Computed values

1. interstitial H near the a-SiO2/a-InGaZnO4 interface, site in a-SiO2 at 5.7 Å from interface no. 1, bound to 1 O in the +1 state and to 1 Si in the -1 state: DFT (r2SCAN) (remark: one site in one model; a metastable level in HSE06; includes a wider rearrangement of the stack; its depth differs with its charge; the same calculation in HSE06 missed its lab check) transition level above valence band of amorphous InGaZnO4 (0/-1) 1.35 eV
2. V_O plus 2 N replacing 2 neighboring O, near the a-Al2O3/a-InGaZnO4 heterointerface, in the amorphous Al2O3, 2.0 Å away from interface 1: HISS (remark: one site in one model; the glass itself may hold the carrier; includes a wider rearrangement of the stack; the same calculation in HSE06 missed its lab check) transition level above valence band of amorphous InGaZnO4 (+4/+3) 0.81 eV